Calculated properties

[r2SCAN meta-GGA] brownmillerite Sr2ScGaO5: depth of the hole polaron level = 1.59 eV, hole self-trapping energy = 0.45 eV, STH level depth on oxygen = 1.59 eV